| Formula | Symmetry | System | Functional | Surface formation energy [J m-2] |
|---|---|---|---|---|
| Co2PdNb4S12 | C2/m | (20-1) surface, spin polarization neglected | r²SCAN | 0.0 |
| Hf3Cu4 | I4/mmm | (110) surface | r²SCAN | 1.8 |